DFT results

With ωB97M-V/SMD//B3LYP-D4, we obtain for INT2 for aqueous NH3-assisted Si–N hydrolysis of the Si3N4 model cluster Si(NH2)F2-N(SiH3)2 (3 further explicit waters, etchant at 1 mol/L, associative path; at this point: adduct) a Wiberg bond order (WBO) of the silicon–nitrogen bond to the leaving group of 0.70, a charge of the central Si in Knizia's intrinsic atomic orbital scheme of 1.86 e, a net atomic charge of the leaving N from IAO population analysis of -1.33 e and a WBI(Si–O, new bond) of 0.67.
With ωB97M-V/SMD//B3LYP-D4, we obtain for the second intermediate in the aqueous cleavage of the Si-N bond of SiF2-NH in the ring SiF2NH(SiH2NH) (a cluster model of silicon nitride) by water (3 further explicit waters, in pure water, associative path; at this point: adduct) a Wiberg bond order (WBO) of the silicon–nitrogen bond to the leaving group of 0.29, a charge of the central Si in Knizia's intrinsic atomic orbital scheme of 1.93 e, a net atomic charge of the leaving N from IAO population analysis of -0.98 e and a WBI(Si–O, new bond) of 0.74.
Calculations on the intermediate in the aqueous cleavage of the Si-N bond of Si(CH3)3-NHSiH3 (a cluster model of SiCN) by water (helped by NH3) (3 further explicit waters, etchant at 1 mol/L, associative path; at this point: adduct) with ωB97M-V/SMD//B3LYP-D4 yield a Wiberg bond order (WBO) of the silicon–nitrogen bond to the leaving group of 0.51, a charge of the central Si in Knizia's intrinsic atomic orbital scheme of 1.46 e, a net atomic charge of the leaving N from IAO population analysis of -1.15 e and a WBI(Si–O, new bond) of 0.37.
With ωB97M-V/SMD//B3LYP-D4, we obtain for the fourth transition state in the aqueous cleavage of the Si-N bond of Si(OSiH3)(NH2)2-NHSiH3 (a cluster model of silicon oxynitride) by HF with HCl (3 further explicit waters, etchant at 1 mol/L, its parts already together, associative path; at this point: Si-N breaks) a Wiberg bond order (WBO) of the silicon–nitrogen bond to the leaving group of 0.07, a charge of the central Si in Knizia's intrinsic atomic orbital scheme of 1.88 e and a net atomic charge of the leaving N from IAO population analysis of -1.01 e.
Calculations on the first TS of Si-N bond scission by the HF2⁻ ion in aqueous solution (Si(OH)3-NH2 cluster model of silicon nitride) (no further explicit waters, etchant at 1 mol/L, associative path; at this point: Si-F forms) with ωB97M-V/SMD//B3LYP-D4 yield a Wiberg bond order (WBO) of the silicon–nitrogen bond to the leaving group of 0.81, a charge of the central Si in Knizia's intrinsic atomic orbital scheme of 1.87 e, a net atomic charge of the leaving N from IAO population analysis of -1.06 e and a Si-F Wiberg bond order (forming bond) of 0.19.
With ωB97M-V/SMD//B3LYP-D4, we obtain for the sixth intermediate in the aqueous cleavage of the Si-N bond of Si(NH2)3-N(SiH3)2 (a cluster model of silicon nitride) by HF with H3PO4 (3 further explicit waters, etchant at 1 mol/L, its parts already together, associative path; at this point: adduct) a Wiberg bond order (WBO) of the silicon–nitrogen bond to the leaving group of 0.62, a charge of the central Si in Knizia's intrinsic atomic orbital scheme of 1.72 e and a net atomic charge of the leaving N from IAO population analysis of -1.32 e.
Calculations on the fourth transition state in the aqueous cleavage of the Si-N bond of Si(CH3)(NH2)2-NHSiH3 (a cluster model of SiCN) by HF2⁻ with NH4⁺ (3 further explicit waters, etchant at 1 mol/L, its parts already together, associative path; at this point: H transfer) with ωB97M-V/SMD//B3LYP-D4 yield a Wiberg bond order (WBO) of the silicon–nitrogen bond to the leaving group of 0.51, a charge of the central Si in Knizia's intrinsic atomic orbital scheme of 1.74 e and a net atomic charge of the leaving N from IAO population analysis of -1.04 e.
With ωB97M-V/SMD//B3LYP-D4, we obtain for the second intermediate in the aqueous cleavage of the Si-N bond of Si(NHSiH3)2F-NHSiH3 (a cluster model of silicon nitride) by HF with H3O⁺ (3 further explicit waters, etchant at 1 mol/L, its parts already together, associative path; at this point: adduct) a Wiberg bond order (WBO) of the silicon–nitrogen bond to the leaving group of 0.56 and a net atomic charge of the leaving N from IAO population analysis of -0.95 e.